Calculated properties

Compound	Symmetry	Case	Theory	Volume [Å³/atom]
F	No. 64	external pressure of 6 GPa	HSE06+D3	11.1